First-principles data

Within SCAN, a neutral Ge vacancy (6-fold site) in gamma-Ge3N4 (Fd-3m) (28-atom cell, N-rich) (remark: doubtful: it includes the strain energy of another functional's geometry) is found to have a formation energy of 7.12 eV.
A neutral Si vacancy in WMoCSi (P3m1) (36-atom cell, from the pure elements) was studied in r2SCAN, where its formation energy equals 1.35 eV.
A neutral Ta monovacancy (site 3 of 4) in C1 N2 Ta3 (Pmm2) (24-atom simulation cell, with respect to the elemental phases) was studied in r2SCAN, where its formation energy equals 6.22 eV.
A neutral C-on-Si antisite (site 3 of 3) in V2Si3C5 (P3m1) (40-atom cell, from the pure elements) was studied in optB86b-vdW (remark: doubtful: it includes the strain energy of another functional's geometry), where its formation energy equals 3.85 eV.
A neutral H interstitial defect in Zr2CS MAX phase (32-atom simulation cell, with respect to the elemental phases) was studied in PBEsol, where its formation energy equals 0.96 eV.
A neutral Nb monovacancy (site 2 of 2) in Hf3 N6 Nb2 Ta1 (P3m1) (48-atom simulation cell, with respect to the elemental phases) was studied in LDA, where its formation energy equals 2.43 eV.
Within PBE+D3, a neutral Al monovacancy in Al1 As2 Ga1 (P3m1) (referenced to the elemental phases, 36 atoms per supercell, biaxial ε∥ = -0.8% in (0001)) (remark: doubtful: it includes the strain energy of another functional's geometry) is found to have a formation energy of 3.52 eV.
Within RPBE, a neutral Y antisite on the Sc site (site 2 of 4) in Al2 N7 Sc4 Y1 (Cm) (42-atom simulation cell, with respect to the elemental phases) (remark: doubtful: it includes the strain energy of another functional's geometry) is found to have a formation energy of 0.93 eV.
A neutral Ti monovacancy in anti-rutile Ti2N (Ti-rich environment, 24 atoms per supercell) was studied in PET-MAD-S 1.6 (machine-learned potential), where its formation energy equals 3.52 eV.
Within PBEsol, a neutral Si vacancy (site 5 of 7) in Sn4GeSi7 (Pm) (24-atom cell, from the pure elements) is found to have a formation energy of 1.64 eV.
A neutral Li interstitial in TiSn2Se6 (R-3) (36-atom cell, from the pure elements) was studied in PET-OMat-S (machine-learned potential) (remark: doubtful: it includes the strain energy of another functional's geometry), where its formation energy equals -1.96 eV.
A neutral N monovacancy (next to 6 W) in N3 V1 W2 (Amm2) (30-atom simulation cell, with respect to the elemental phases) was studied in PBE, where its formation energy equals 0.05 eV.